First-principles data

Crystal; Case; Method; Remark; Result
a-SiO₂ with a free-OH surface coverage of 1.4 groups/nm²; etch step (*O)3SiF + HCl(g) → (*O)2SiClF + *OH (HCl breaking the Si-O back bond), site: Si, initial bonds: F 1.58 Å, O 1.63 Å, O 1.63 Å, O 1.65 Å, bond broken: 1.65 Å, cell area: 1.45 nm²; r2SCAN+rVV10; "one patch of a glass that a learned potential made; one site of one small amorphous model; other bonds change too; the surface is metastable, as it has a lower form"; "computed gap between the highest occupied and lowest unoccupied levels of the thin slab at the TS, including surface states 5.15 eV; computed Eg of the thin slab with adsorbed products, surface states included 5.86 eV"
Si(111), with one H on each top Si atom; reaction Si-H* + BCl3 → Si-BCl2* + HCl (ligand exchange on a hydrogen-ended surface), 1.15 nm² cell; HSE06-D3(BJ)//r2SCAN+rVV10; its k-points omit Γ, so the gap may be too wide; "computed E_gap (thin slab, incl. surface states, before reaction) 1.85 eV; highest occupied orbital energy E_HOMO of the unreacted slab (vacuum level at zero) -5.27 eV; vacuum-referenced LUMO level of the slab prior to the reaction -3.42 eV; computed gap between the highest occupied and lowest unoccupied levels of the thin slab at the transition state (surface states included) 1.86 eV; computed band gap of the thin slab after the reaction step (surface states included, any gas-phase product removed) 1.86 eV; slab HOMO energy vs. vacuum after reaction (any gas-phase product removed) -5.42 eV"
NH₂/NH-terminated β-Si₃N₄(0001) (6.0 NH₂/nm², 6.0 NH/nm²); etch step (*N)2(*NH)SiH + H2O(g) → (*N)2SiH(OH)···*NH2 (H2O adding across the Si-N back bond (to *NH)), periodic slab with a lateral area of 1.50 nm²; r2SCAN+rVV10; -; "computed electronic gap of the starting thin slab model, counting surface states 3.80 eV; computed gap between the highest occupied and lowest unoccupied levels of the thin slab at the TS, including surface states 3.89 eV; computed Eg of the thin slab with adsorbed products, surface states included 3.77 eV"